At the MS2 level, Ca2Br3Cl (Pm) (remark: doubtful: it includes the strain energy of another functional's geometry) shows a mixing energy relative to CaBr2 and CaCl2 in the Pnnm structure of 2.884 meV atom⁻¹.